| Crystal | Space group | System | Theory | Result |
|---|---|---|---|---|
| In2Ag | #160 | at 1.5 GPa | DFT (LDA) | density of states within about 0.2 eV of the Fermi level 0.355 states/eV per atom |
| NiCoSi | #156 | in the unit cell of PtNiSi | DFT-PBE | density of states within about 0.2 eV of the Fermi level 0.903 states/eV per atom; spin polarisation near the Fermi level -39.13 %; largest spin moment on one atom 0.988 μB; Drude plasma energy (mean over directions) 3.694 eV; Drude plasma energy (in the basal plane) 3.826 eV; Drude plasma energy (along c) 3.416 eV |
| WC-type TaC | #187 | - | DFT-PBE | density of states within about 0.2 eV of the Fermi level 0.839 states/eV per atom; mean Fermi velocity 3.635 10⁵ m/s |
| Pd2ThH2 | #191 | - | DFT-PBEsol | density of states within about 0.2 eV of the Fermi level 0.420 states/eV per atom |
| TaBiBa2O6 | #123 | - | DFT (LDA) | density of states within about 0.2 eV of the Fermi level 0.085 states/eV per atom |
| TaHfSr2O6 | #12 | - | DFT (LDA) | density of states within about 0.2 eV of the Fermi level 0.212 states/eV per atom |
| TiNbVN3 | Imm2 | +2.25% shear strain between [100] and [001] | DFT-PBEsol | density of states within about 0.2 eV of the Fermi level 0.551 states/eV per atom; energy relative to the unstrained cell 3.805 meV/atom; shear stress 5.692 GPa |
| TaS2 | - | 2D sheet, in-plane strain: +2%, biaxial | DFT-PBEsol | density of states within about 0.2 eV of the Fermi level 0.535 states/eV per atom; mean in-plane stress, positive in tension 2.298 N/m |
| TiMo7 | P2/m | +3.6% shear strain between [100] and [010] | LDA (VWN) | density of states within about 0.2 eV of the Fermi level 0.558 states/eV per atom |
| W5Nb2 | #12 | under biaxial strain of -1% in the (010) plane | DFT-PBEsol | density of states within about 0.2 eV of the Fermi level 0.422 states/eV per atom; energy relative to the unstrained cell 5.077 meV/atom; mean in-plane stress, positive in tension -4.890 GPa |
| CuAu-type BiNa | - | at 1 GPa | revPBE | density of states within about 0.2 eV of the Fermi level 0.377 states/eV per atom; mean Fermi velocity 10.20 10⁵ m/s |
| NbZrN2 | #187 | under biaxial strain of +1% in the (0001) plane | optB88-vdW | density of states within about 0.2 eV of the Fermi level 0.426 states/eV per atom; mean Fermi velocity 3.990 10⁵ m/s; energy relative to the unstrained cell 4.396 meV/atom; mean in-plane stress, positive in tension 5.764 GPa |